Task: estimate the a calculation of effective masses (r2SCAN on HSE06+D3's structure, without spin-orbit coupling) result for orthorhombic GaSeI (No. 31).
Answer: hole mass in the lightest direction 0.30 mₑ, hole mass in the heaviest direction 6.80 mₑ, holes' distance to the next band at their edge 0.56 eV, electrons' least distance to the next band, among the states near their edge 0.38 eV and holes' least distance to the next band, among the states near their edge 0.44 eV